When D0a MoNi<sub>3</sub> is calculated with r²SCAN, the highest zone-centre line's slope with pressure is 2.52 cm⁻¹ per GPa, the highest zone-centre line's Grüneisen parameter is 2.33, the highest Raman-active line's slope with pressure is 2.52 cm⁻¹ per GPa, the least Grüneisen parameter of a zone-centre line above 50 cm⁻¹ is 1.42, the bulk modulus under hydrostatic pressure is 255 GPa and the highest vibration at Γ, without the longitudinal shift is 276 cm⁻¹.